Simulation summary

Sc3Pd2Au2 (C2/m) by r2SCAN meta-GGA => unscreened plasma energy of free electrons 3.35 eV, least unscreened plasma energy over polarisations 2.98 eV, lowest plasmon 11.59 eV, plasmonic quality −ε1/ε2 at 633 nm 0.04, sunlight absorbed by an opaque piece 46 %, daylight through a 10 nm film 37 %
Mg4Pd2InGa (P-6m2) by r2SCAN meta-GGA => unscreened plasma energy of free electrons 6.02 eV, least unscreened plasma energy over polarisations 4.26 eV, lowest plasmon 13.20 eV, plasmonic quality −ε1/ε2 at 633 nm 0.25, sunlight absorbed by an opaque piece 35 %, daylight through a 10 nm film 26 %
TiRhPt (P63/mmc) by r2SCAN meta-GGA => unscreened plasma energy of free electrons 3.59 eV, least unscreened plasma energy over polarisations 3.18 eV, lowest plasmon 9.22 eV, sunlight absorbed by an opaque piece 42 %, daylight through a 10 nm film 12 %, width of hyperbolic range 0.00 eV
Sr2FeSnO6 (P4/mmm) by r2SCAN+U => unscreened plasma energy of free electrons 2.14 eV, least unscreened plasma energy over polarisations 0.43 eV, lowest plasmon 1.15 eV, width of clear window above plasmon 0.05 eV, sunlight absorbed by an opaque piece 77 %, daylight through a 10 nm film 75 %
TaVMn2 (Pmma) by r2SCAN meta-GGA => unscreened plasma energy of free electrons 4.40 eV, least unscreened plasma energy over polarisations 3.87 eV, lowest plasmon 21.46 eV, sunlight absorbed by an opaque piece 43 %, daylight through a 10 nm film 17 %, width of hyperbolic range 0.00 eV
Nb2Ru5AlSi2 (P4/mbm) by r2SCAN meta-GGA => unscreened plasma energy of free electrons 2.72 eV, least unscreened plasma energy over polarisations 1.48 eV, lowest plasmon 22.31 eV, sunlight absorbed by an opaque piece 45 %, daylight through a 10 nm film 20 %, width of hyperbolic range 0.11 eV
Cr4GeSiC2 (P-6m2) by r2SCAN meta-GGA => unscreened plasma energy of free electrons 2.78 eV, least unscreened plasma energy over polarisations 2.17 eV, lowest plasmon 21.83 eV, sunlight absorbed by an opaque piece 47 %, daylight through a 10 nm film 25 %, width of hyperbolic range 0.00 eV
Ca2MgAuN (P4/mmm) by r2SCAN meta-GGA => unscreened plasma energy of free electrons 4.01 eV, least unscreened plasma energy over polarisations 3.44 eV, lowest plasmon 1.88 eV, width of clear window above plasmon 0.00 eV, sunlight absorbed by an opaque piece 47 %, daylight through a 10 nm film 71 %